{"formula": "zinc-blende AlAs", "sg": "F-43m", "case": "interstitial N", "xc": "r2SCAN", "remark": "the spin is unsure; a lower state may be missing", "unpaired-electron count n_unp at a net charge of +1": 0.0, "unpaired-electron count n_unp at a net charge of 0": 1, "unpaired-electron count n_unp at a net charge of -1": 0.0, "unpaired-electron count n_unp at a net charge of -3": 0.0, "on-site magnetic moment of N in the 0 charge state, integrated over the PAW sphere [μ_B]": 0.07}
{"formula": "adsorbed N2 on Si-terminated CoSi2(111)", "xc": "optB88-vdW//rev-vdW-DF2", "remark": "the same calculation in rev-vdW-DF2 missed its lab check", "binding energy to the surface (negative if bound) [eV]": -0.13, "reaction energy of formation from gaseous NH3 and gaseous H2 [eV]": 1.42}
{"formula": "4H-silicon carbide", "case": "F–N defect pair (F_i–N_C), most stable geometry for each charge state", "xc": "r2SCAN", "remark": "not checked against measurements", "V_rel (q = 0) [Å³]": 6.1, "slope of the defect formation energy versus biaxial strain in the (001) plane (tensile positive) for charge state 0 [meV/%]": -163, "strain sensitivity of the defect formation energy under [100] uniaxial tensile stress, signed minimum over orientations (q = 0) [meV/%]": -70, "strain derivative of the defect formation energy for uniaxial stress along [100] (tensile strain positive), charge state 0, maximum over defect orientations [meV/%]": -63}
{"formula": "Cu(111) (clean surface)", "case": "reaction C2H5* + H2 → C2H6 + H* at a full inhibitor layer of iodoethane (bound by EtI → C2H5* + I*; 2.7 per nm²), in-plane cell area 1.48 nm², pressure of the gas 10 Pa", "xc": "transition-state theory on optB88-vdW//r²SCAN+rVV10", "remark": "r2SCAN+rVV10 missed its lab check on layers' densities and losses", "log10(net TOF / s⁻¹) at 150 °C, without competing reactions": -5.8, "log10(net TOF / s⁻¹) at 250 °C, without competing reactions": -4.1, "log10(net TOF / s⁻¹) at 350 °C, without competing reactions": -2.9, "log10(net TOF / s⁻¹) at 450 °C, without competing reactions": -2.1}
{"formula": "amorphous In-Ga oxide (In:Ga = 1:1)", "case": "O atom (bonded to 4 In at 2.10 to 2.25 Å), defect-free, quenched sample 1", "xc": "r2SCAN", "remark": "such values missed their lab check; a learned potential made the glass", "¹⁷O C_Q [MHz]": -1.95, "electric-field-gradient (EFG) asymmetry η": 0.74}
{"formula": "monocation [Ce(OH)3(H2O)4]⁺ in water solution", "case": "pentagonal bipyramidal, S = 0", "xc": "B3LYP-D4/C-PCM with 12 explicit outer waters", "mean bond length ⟨Ce–OH⟩ [Å]": 2.182, "d_avg(Ce–OH₂) [Å]": 2.547, "mean number of H-bonds donated by the solute to the outer waters": 10, "⟨nHB⟩ accepted from outer-shell waters": 5}
{"formula": "short-circuited Pt(111)/wurtzite Al0.67Sc0.33N(0001)/Pt(111) capacitor", "case": "tFE = 16 cation layers, ordered alloy (minority-cation zigzag chains), Pt (fcc) strained to the FE, abrupt interfaces, single domain", "xc": "RPBE on r²SCAN+rVV10 geometries", "remark": "the same calculation in r2SCAN+rVV10 missed its lab check; includes any change in the interface's bonding", "switching-induced shift of the electron injection barrier (P away from minus toward the electrode) [eV]": -0.31}
{"formula": "Si4O5N2 layer on Si(001)", "case": "Si dangling bond (backed by three Si, a centre of the Pb family) near the interface, 0.9 Å into the Si from interface 1, total charge 0, reaction: Si• + H2 → Si-H + H", "xc": "LC-ωPBE", "remark": "one path at one site in one model; the released atom ends up bonded, not free; the reactants have a lower arrangement; the same calculation in HSE06 missed its lab check", "ΔE‡ (forward) [eV]": 0.52, "reaction energy, ΔE [eV]": -0.04}
{"formula": "the gas-phase dissociative electron attachment e⁻ + GeH2(C2H4) → GeH2⁻ + C2H4", "xc": "ωB97M-V//ωB97X-D3(BJ)", "remark": "not checked against measurements", "0 K thermochemical threshold energy [eV]": -0.35}
{"formula": "substrate-free ZrO2 film 2 cation layers thick, cut parallel to the (-111) plane of the monoclinic P21/c crystal", "case": "4 O per face in a 44 Å² surface unit cell, each replaced with 2 F", "xc": "HSE06 on r²SCAN+rVV10 geometries", "remark": "not checked against measurements; it may have no barrier to the lower form; only metastable; the k-mesh can miss a band edge", "electron affinity χ referenced to the bulk CBM on the side with the higher vacuum level [eV]": 5.44, "electron affinity from the bulk CBM at the surface with the lower vacuum level [eV]": 5.36}
{"formula": "gaseous SnMe2I2", "case": "name: diiododimethyltin", "xc": "B2GP-PLYP-D3(BJ)//ωB97X-D3(BJ)", "remark": "not checked against measurements", "vertical ionisation energy (VIE) [eV]": 9.01, "adiabatic ionization potential with rearrangement of the cation [eV]": 8.59, "AEA [eV]": 1.49}
{"formula": "diamond-cubic germanium", "case": "P in an interstitial position, q = +1, without phonon-carrier scattering", "xc": "r²SCAN + T-matrix and Boltzmann transport", "remark": "this method missed its lab check on dopants that give free carriers", "lattice thermal conductivity at 300 K for a defect concentration of 1 × 10¹⁷ cm⁻³ [W m-1 K-1]": 59.9, "κph (T = 300 K, n_def = 1 × 10¹⁸ cm⁻³) [W m-1 K-1]": 56.4, "lattice heat conductivity for 1 × 10¹⁹ defects per cubic centimeter at 300 K [W m-1 K-1]": 43.2, "κL at 300 K with 1 × 10²⁰ defects/cm³ [W m-1 K-1]": 20.8}